First-principles data

| crystal | theory | remark | valence band lineup (film measured from the substrate) [eV] | conduction band lineup (film measured from the substrate) [eV] |
|---|---|---|---|---|
| tetragonal AlGaAs2 (001) [zincblende (100)]/tetragonal zinc silicon arsenide (100) interface, fit 4 | r2SCAN+rVV10 | not checked against measurements | -0.16 | -0.11 |